Simulation summary

tetragonal MgNi₂RhC in No. 123 | r²SCAN | Ni quadrupolar coupling constant C_Q (absolute value) 12.5 MHz | highest NQR transition frequency for Ni 6.96 MHz | V_zz(Rh) -2.16 ×10²¹ V/m² | asymmetry parameter of the electric field gradient at Rh 0.00 | V_zz(C) -0.19 ×10²¹ V/m² | asymmetry parameter of the electric field gradient at C 0.00
ilmenite-type AgSbO₃ | r²SCAN | average volume of silver atoms by Bader partitioning 18.7 Å3 | average volume of antimony atoms by Bader partitioning 9.3 Å3 | average volume of oxygen atoms by Bader partitioning 13.7 Å3
monoclinic NH₄Ga(NH₃)F₄ in No. 12 | r2SCAN+rVV10 | band gap pressure coefficient 45.1 meV/GPa | theoretical volumetric deformation potential of the energy gap -1.36 eV | theoretical direct-gap volume deformation potential a_V -1.74 eV | K 30.3 GPa
YbGa6 in P4/nbm | r²SCAN | perceptual lightness L* 84 | a* value -1 | color parameter b* 0.00 | metric chroma C*_ab 1
tetragonal RhHg₂ in No. 123 | r²SCAN | interband imaginary permittivity ε″ at 3 eV 8.8 | interband imaginary permittivity ε″ at 5 eV 8.4
tetragonal Rb₂TlTaSe₄ in No. 121 | HSE | theoretical band gap 2.91 eV
hexagonal Zr₆MnSi₂ in No. 189 | r²SCAN | ⟨μ_spin(Mn)⟩ including induced moments 2.18 μB
RbK2MoS4 in C2 | HSE | theoretical E_g (direct) 1.17 eV
monoclinic BaSr(CO₃)₂ in No. 15 | r²SCAN | bulk modulus 61 GPa
trigonal Ti₄Sn₂CP in No. 164 | r²SCAN | rigidity modulus 73.5 GPa | Young's modulus of elasticity 185 GPa | Poisson ratio 0.26 | D_calc 5.99 g/cm^3 | K 127 GPa | A_U 0.30
tetragonal SrNiPN in No. 129 | r²SCAN | intensity reflection coefficient at 450 nm 25 % | intensity reflection coefficient at 550 nm 23 % | intensity reflection coefficient at 633 nm 17 % | intensity reflection coefficient at 650 nm 15 %
rhombohedral CeY₃Ru₃ in No. 160 | r²SCAN | d_NN(Ce–Ru) 2.55 Å | d_NN(Y–Ru) 2.85 Å